compound  space group  theory  result
rhombohedral ordered NbAs0.5P0.5  No. 160  r2SCAN meta-GGA  density of states within about 0.2 eV of the Fermi level 0.791 states/eV per atom; mean Fermi velocity 4.525 10⁵ m/s; Drude plasma energy (mean over directions) 5.506 eV; Drude plasma energy (in the basal plane) 5.135 eV; resistivity times mean free path, ρλ (mean over directions) 8.494 10⁻¹⁶ Ω m²; resistivity times mean free path, ρλ (in the basal plane) 9.955 10⁻¹⁶ Ω m²
cubic ordered Zr3In0.5Ga0.5  No. 200  GGA-PBEsol  formation energy -0.30 eV/atom